Simulation summary

hafnium niobium titanium oxide HfNb2TiO8 [Pmm2]
functional: HSE06
DOS within ~0.4 eV of EF: 0.137 states/eV per atom

Ga4NP2Sb [P3m1]
functional: HSEsol
DOS within ~0.4 eV of EF: 0.077 states/eV per atom

Pt5NiAl9 [P3m1], neutral Al vacancy (site 8 of 9), 45-atom cell
functional: optB86b-vdW
DOS within ~0.4 eV of EF: 0.261 states/eV per atom

iron nickel boride FeNi5B6 [Amm2]
functional: r2SCAN
DOS within ~0.4 eV of EF: 0.304 states/eV per atom
spin polarization P close to the Fermi level: -4.85 %
highest spin moment of any atom: 1.591 μ_B

CaMgCu intermetallic [P4/nmm], C_i^0 defect, 48-atom supercell
functional: r2SCAN
DOS within ~0.4 eV of EF: 0.547 states/eV per atom

Y3AsS2 [Immm], S_i^0 defect, 30-atom supercell
functional: r2SCAN
DOS within ~0.4 eV of EF: 0.311 states/eV per atom

ScAl2Si [P4/mmm], Ge substituting for Al, 1 in 16
functional: PBEsol
DOS within ~0.4 eV of EF: 0.403 states/eV per atom

NbMo6 intermetallic [C2/m]
functional: optB88-vdW
DOS within ~0.4 eV of EF: 0.598 states/eV per atom

MgNi3B [Pm-3m], neutral B vacancy, 35-atom cell
functional: r2SCAN+rVV10
remark: doubtful: the average over energy may be far from the value at the Fermi level itself, and can even change the other way
DOS within ~0.4 eV of EF: 0.484 states/eV per atom

zirconium zinc indium carbide Zr4ZnInC2 [Amm2]
functional: r2SCAN
DOS within ~0.4 eV of EF: 0.527 states/eV per atom

1T-vanadium diselenide
functional: PBEsol
DOS within ~0.4 eV of EF: 0.672 states/eV per atom
spin polarization P close to the Fermi level: 31.76 %
highest spin moment of any atom: 1.083 μ_B

lanthanum silver silicide La2AgSi3 [Fmmm]
functional: AM05
DOS within ~0.4 eV of EF: 0.422 states/eV per atom

Ta2W2S7Te [P3m1], Nb substituting for W (next to 3 S and 3 Te), 1 in 8
functional: r2SCAN+D3(BJ)-ATM+SOC
remark: doubtful: the cells may differ in a second way, such as a distortion that only some of them made, so their differences needn't come from the stated change
DOS within ~0.4 eV of EF: 0.426 states/eV per atom

MgAu2Al intermetallic [I4/mmm]
functional: LDA
DOS within ~0.4 eV of EF: 0.273 states/eV per atom

V3TiC2P2 [P3m1], Va_P^0 defect (next to 3 Ti and 3 V), 32-atom supercell
functional: r2SCAN+D3(BJ)
DOS within ~0.4 eV of EF: 0.458 states/eV per atom

MoVSe3Te [Imm2]
functional: optB88-vdW
DOS within ~0.4 eV of EF: 0.387 states/eV per atom
spin polarization P close to the Fermi level: -25.02 %
highest spin moment of any atom: 1.036 μ_B

LaHf2Ir2 intermetallic [I4/mmm], La_i^0 defect, 25-atom supercell
functional: HSE06
DOS within ~0.4 eV of EF: 0.560 states/eV per atom

Ti2Mn2IrCoGe2 [P-4m2], Au substituting for Co, 1 in 4
functional: r2SCAN+rVV10
remark: doubtful: the run may have ended in a false, metastable or unconverged electronic or spin state
DOS within ~0.4 eV of EF: 0.448 states/eV per atom
spin polarization P close to the Fermi level: 4.31 %
cell spin magnetic moment: 8.215 μ_B
highest spin moment of any atom: 2.943 μ_B

Ca5Zn3 intermetallic [Fmmm], Ga_Zn defect (site 2 of 3), 1 out of 12
functional: r2SCAN+SOC
DOS within ~0.4 eV of EF: 0.811 states/eV per atom

WTaS3Se, Vac_S^0 defect (site 1 of 3) in a sheet, 36-atom supercell
functional: r2SCAN
DOS within ~0.4 eV of EF: 0.454 states/eV per atom

Fe2Co19Pd9 intermetallic [P-62m], pair in the middle configuration
functional: BEEF-vdW
DOS within ~0.4 eV of EF: 1.002 states/eV per atom
spin polarization P close to the Fermi level: -68.71 %
cell spin magnetic moment: 40.92 μ_B
highest spin moment of any atom: 2.945 μ_B

molybdenum phosphide Mo8P5 [Pm], Vac_Mo^0 defect (site 3 of 8), 26-atom supercell
functional: r2SCAN
DOS within ~0.4 eV of EF: 0.586 states/eV per atom

barium ruthenium oxide Ba3Ru2O7 [I4/mmm], Vac_Ru^0 defect, 24-atom supercell
functional: HSE06
DOS within ~0.4 eV of EF: 0.133 states/eV per atom
spin polarization P close to the Fermi level: 50.15 %
cell spin magnetic moment: 6.67 μ_B
highest spin moment of any atom: 1.543 μ_B

barium iridium copper oxide Ba2IrCuO6 [I4/m]
functional: LDA
remark: doubtful
DOS within ~0.4 eV of EF: 0.827 states/eV per atom
highest spin moment of any atom: 0.000 μ_B